Calculated properties

| Formula | System | Theory | Density of states within about 0.2 eV of the Fermi energy [states/eV per atom] |
|---|---|---|---|
| ScPdSi | (112̄0) surface slab, about 11 Å thick (on the ordered crystal's own axes), with Ni for the outermost Pd | HSE06 | 0.344 |